Computed values

Task: estimate the r²SCAN result for an O atom (bonded to 2 In and 2 Zn at 2.04 to 2.22 Å) in amorphous InZnO_x (In/Zn = 2/1) (sample 1, generated by quenching, no defect introduced) (remark: such values missed their lab check; a learned potential made the glass).
Answer: quadrupole coupling C_Q of ¹⁷O 3.60 MHz and field-gradient asymmetry η 0.45

Task: estimate the r²SCAN with semicore states result for an O atom (bonded to 2 Ga and 2 Zn at 1.87 to 2.16 Å) in InGaZnO4 (amorphous, quench rate = 270 K/ps) (sample 5, generated by quenching, no defect introduced) (remark: such values missed their lab check; a learned potential made the glass).
Answer: quadrupole coupling C_Q of ¹⁷O -2.52 MHz

Q: What does r²SCAN give for an O atom (bonded to 2 Ga and 1 Zn at 1.82 to 2.00 Å) (the lower in coupling of 2 such) in amorphous multicomponent oxide with In, Ga and Zn cations in a mole ratio of 1:3:2 (sample 1, generated by quenching, no defect introduced) (remark: such values missed their lab check; a learned potential made the glass)?
A: The quadrupole coupling C_Q of ¹⁷O is 4.36 MHz and the field-gradient asymmetry η is 0.72.

Q: What does r²SCAN with semicore states give for an O atom (bonded to 2 In and 2 Zn at 2.02 to 2.39 Å) in amorphous multicomponent oxide with In, Ga and Zn cations in a mole ratio of 3:1:2 (sample 5, generated by quenching, no defect introduced) (remark: such values missed their lab check; a learned potential made the glass)?
A: The quadrupole coupling C_Q of ¹⁷O is 4.35 MHz.

Task: estimate the LAK on r²SCAN geometries result for an O atom (bonded to 4 In; 3.88 Å from the defect) at an O vacancy (charge +2; the missing O was bonded to 3 In; nearest metals In at 2.4 Å, In at 2.6 Å, In at 2.8 Å, In at 3.8 Å and In at 3.9 Å) in In2O3 in the amorphous phase (remark: such values missed their lab check; a learned potential made the glass).
Answer: quadrupole coupling C_Q of ¹⁷O 2.06 MHz

Task: estimate the r²SCAN result for an O atom (bonded to 4 In at 2.10 to 2.26 Å) (the lower in coupling of 2 such) in amorphous multicomponent oxide with In, Ga and Zn cations in a mole ratio of 10:1:1 (sample 3, generated by quenching, no defect introduced) (remark: such values missed their lab check; a learned potential made the glass).
Answer: quadrupole coupling C_Q of ¹⁷O -1.82 MHz and field-gradient asymmetry η 0.72

Q: What does r²SCAN give for an O atom (bonded to 1 In, 1 Ga and 1 Zn at 1.84 to 2.18 Å) in amorphous multicomponent oxide with In, Ga and Zn cations in a mole ratio of 5:1:3 (sample 4, generated by quenching, no defect introduced) (remark: such values missed their lab check; a learned potential made the glass)?
A: The quadrupole coupling C_Q of ¹⁷O is 5.47 MHz and the field-gradient asymmetry η is 0.41.

Task: estimate the r²SCAN result for an O atom (bonded to 2 In, 1 Ga and 1 Zn; 3.20 Å from the defect) at an O vacancy holding two H (charge +2; as one H on metal and a hydroxyl; the missing O was bonded to 1 In, 1 Ga and 2 Zn; nearest metals In at 1.8 Å, Zn at 2.0 Å, Zn at 2.2 Å, Ga at 2.4 Å and Zn at 3.6 Å) in amorphous multicomponent oxide with In, Ga and Zn cations in a mole ratio of 2:1:1 (remark: such values missed their lab check; a learned potential made the glass; the sign means little, as η is near 1).
Answer: quadrupole coupling C_Q of ¹⁷O -1.26 MHz and field-gradient asymmetry η 0.95

Task: estimate the LAK on r²SCAN geometries result for an O atom (bonded to 1 In and 2 Ga; 3.28 Å from the defect) at interstitial H (charge -1; as a hydroxyl; nearest metals Zn at 2.5 Å, Zn at 2.5 Å, In at 2.6 Å, In at 2.9 Å and In at 3.0 Å) in amorphous multicomponent oxide with In, Ga and Zn cations in a mole ratio of 4:2:3 (remark: such values missed their lab check; a learned potential made the glass; it may ionize in a larger cell; metals trap two of the electrons, and in HSE06 such forms are almost never as stable as charge +1).
Answer: quadrupole coupling C_Q of ¹⁷O 4.58 MHz

Q: What does HSE06 on r²SCAN geometries give for an O atom (of a hydroxyl; neighbours Zn at 2.09 Å (which has 4 O), Zn at 2.13 Å (5 O), In at 2.19 Å (6 O); H at 0.976 Å; 0.98 Å from the defect) at interstitial H (charge -1; as a hydroxyl; nearest metals Zn at 2.3 Å, Zn at 2.5 Å, Zn at 2.6 Å, In at 2.7 Å and Zn at 3.0 Å) in amorphous In-Zn oxide (In:Zn = 1:3) (remark: such values missed their lab check; a learned potential made the glass; it may ionize in a larger cell; metals trap two of the electrons, and in HSE06 such forms are almost never as stable as charge +1)?
A: The quadrupole coupling C_Q of ¹⁷O is -5.14 MHz and the field-gradient asymmetry η is 0.33.

Q: What does HSE06 on r²SCAN geometries give for an O atom (bonded to 1 In, 2 Ga and 1 Zn; 3.35 Å from the defect) at interstitial H (charge +1; as a hydroxyl; nearest metals Zn at 2.5 Å, In at 2.7 Å, In at 2.7 Å, In at 2.7 Å and Zn at 2.9 Å) in amorphous multicomponent oxide with In, Ga and Zn cations in a mole ratio of 2:1:3 (remark: such values missed their lab check; a learned potential made the glass; includes a lasting rearrangement of the glass)?
A: The quadrupole coupling C_Q of ¹⁷O is 2.26 MHz.

Task: estimate the r²SCAN result for an O atom (bonded to 1 In and 2 Ga; 3.38 Å from the defect) at interstitial H (charge +1; as a hydroxyl; nearest metals In at 2.6 Å, In at 2.7 Å, In at 2.8 Å, Ga at 2.9 Å and In at 3.5 Å) in amorphous InGaO_x (In/Ga = 3/1) (remark: such values missed their lab check; a learned potential made the glass).
Answer: quadrupole coupling C_Q of ¹⁷O 5.16 MHz and field-gradient asymmetry η 0.73